[r2SCAN+rVV10] bare Rh(111), surface Rh atom (bonded to 9 Rh, and to C of the adsorbate; 0.1 Å above the adsorbate-free surface's top heavy atom; one of 2 alike) beside intact adsorbed CF2, coverage 1.01 per nm²: shortest Rh–Rh bond = 2.67 Å, largest bond length d(Rh–Rh) = 2.76 Å, Rh–C(ads) bond length = 2.01 Å